DFT results

Calculations on Ga(OH)2Cl [P1, #1] with DFT (r2SCAN) yield a computed band gap of 3.85 eV.
With DFT (r2SCAN), we obtain for calcium yttrium oxide (CaYO2) [P4/mmm, #123] a computed band gap of 0.00 eV.
With hybrid DFT (HSE06), we obtain for Sr3Te2Br2 [R-3m, #166] a computed band gap of 2.99 eV.
Calculations on Sr11Sb4Te5 [Cc, #9] with r²SCANh yield a computed band gap of 2.28 eV.
With DFT (r2SCAN), we obtain for lithium hafnium tungsten sulfide (LiHfW3S8) [P63/mmc, #194] a computed band gap of 0.00 eV.
Calculations on Li3Mg2Al7Sb4Te8 [P1, #1] with hybrid DFT (HSE06) yield a computed band gap of 1.99 eV.
With hybrid DFT (HSE06), we obtain for LiNb6O12 [P1] a computed band gap of 0.00 eV.
Calculations on monoclinic BaBiO3 [C2/m] with hybrid DFT (HSE06) yield a computed band gap of 0.92 eV.
Calculations on Na2La2Cu(BO3)3 [Amm2] with hybrid DFT (HSE06) yield a computed band gap of 3.80 eV.
Calculations on RbKPdTeO5 [P21/m, #11] with hybrid DFT (HSE06) yield a computed band gap of 3.52 eV.
With rev-vdW-DF2, we obtain for palladium telluride (PdTe2) [P-3m1, #164] a computed band gap of 0.00 eV. Experimentally, it has a band gap of 0 eV (C6, a metal, no gap).
With hybrid DFT (HSE06), we obtain for Si39C41 [Cm, #8] a computed band gap of 2.84 eV.
With DFT (r2SCAN), we obtain for intermetallic CaMo4Ru45Os6 [P-6m2, #187] a computed band gap of 0.00 eV.
With hybrid DFT (HSE06), we obtain for CdAs2O6 [P-31m, #162] a computed band gap of 4.25 eV.
With DD-r²SCANH with spin-orbit coupling, we obtain for BiOS [I4/mmm, #139] a computed band gap of 1.02 eV.
With hybrid DFT (HSE06), we obtain for silver vanadium oxide (Ag3VO4) [P-43n, #218] a computed band gap of 2.09 eV.
Calculations on Hf7N8 [Fm-3m] with DFT (r2SCAN) yield a computed band gap of 0.00 eV.
With hybrid DFT (HSE06), we obtain for BaCa6O(PO4)4 [R-3m, #166] a computed band gap of 6.07 eV.
Calculations on AlSi2S [P-3m1, #164] with hybrid DFT (HSE06) yield a computed band gap of 1.27 eV.
Calculations on Bi5Sc3O12 [I-43m] with hybrid DFT (HSE06) yield a computed band gap of 3.72 eV.
With DFT (PBEsol), we obtain for intermetallic Ni2In2Al [P-3m1, #164] a computed band gap of 0.00 eV.
With DD-r²SCANH with spin-orbit coupling, we obtain for cadmium tin sulfide (CdSnS2) [R-3m, #166] a computed band gap of 0.74 eV.
Calculations on PdCd15Ge8Si8P32 [I-4] with r²SCANh yield a computed band gap of 1.00 eV.
Calculations on bismuth vanadium oxide (BiV3O9) [C2221, #20] with r²SCAN+rVV10 yield a computed band gap of 2.87 eV.